Computed values

According to DFT-r2SCAN, Co2PtNi (I4/mmm) has an atomic volume of 12 Å^3/atom.
At the HISS level, ordered Cd0.5Zn0.5Se0.25S0.75 (C2, monoclinic) shows a calculated bandgap energy of 2.9 eV.